Calculated properties

At the DFT-PBE level, a neutral Si$_\text{Ge}$ center (3-fold site) in trigonal SnSi$_{3}$C$_{2}$Ge$_{2}$ (P3m1) (32-site supercell) shows an average outward breathing displacement of the defect's nearest neighbours of -0.028 Å and a largest host-atom relaxation distance of 0.036 Å.